We ran r2SCAN on BeY3I3 [P-31m] and found that its V/N is 34.3 A^3/atom. When olivine manganese orthogermanate is calculated with r2SCAN, the net spin moment is 0.00 μ_B/atom. When AgCoP2Se6 [P-31c] is calculated with an optimally tuned hybrid (PBE-based), the optimally tuned α_SR is 28.9 % and the spatial spread of the Wannier orbital on which the hybrid functional is tuned is 2.61 Å². When Mn5CoGa2 [P-4m2] is calculated with r2SCAN, the net spin moment is 0.20 μ_B/atom. We ran r2SCAN+U on cobalt chromate (CoCrO4) [I-4] and found that its heat of formation is -1.50 eV per atom. We ran r2SCAN+U on Fe2O9P2 [P-1] and found that its mass density is 2.76 g/cm3 and its ΔE vs. competing phases is 140 meV per atom. When MnNa4OF4 [P4/nmm] is calculated with r2SCAN, the V/N is 11.7 A^3/atom. We ran r2SCAN on FeAl3 [P42/mnm] and found that its net spin moment is 0.00 μ_B/atom. We ran r2SCAN on PdNiH2 [P4/mmm] and found that its mass density is 9.20 g/cm3, its ΔE vs. competing phases is 98 meV per atom, its E_coh per atom is 3.32 eV per atom and its total DOS at the Fermi energy is 0.33 per eV per atom. We ran r2SCAN on Gd3Ag2In [P-3m1] and found that its net spin moment is 3.80 μ_B/atom. We ran r2SCAN on WV3TaHf [P6_3mc] and found that its V/N is 16.0 A^3/atom. We ran r2SCAN on CsAlO2 [P2/m] and found that its net spin moment is 0.00 μ_B/atom.